PET-MAD-S 1.6 (machine-learned potential) run on Zr2Bi (I4/mmm) finished: Hill shear modulus = 27.91 GPa, isotropic Young's modulus in the Voigt–Reuss–Hill (VRH) scheme = 75.77 GPa, elastic stiffness constant C11 = 104.5 GPa, elastic stiffness constant C12 = 78.98 GPa, elastic stiffness constant C13 = 68.84 GPa, elastic stiffness constant C33 = 165.5 GPa